gas-phase dissociative ionization e⁻ + TaCl5(SMe2) → TaCl4(SMe2) + Cl⁺ + 2 e⁻
functional: ωB97M-V//ωB97X-D3(BJ)
remark: not checked against measurements
reaction threshold energy from thermochemistry at 0 K: 16.49 eV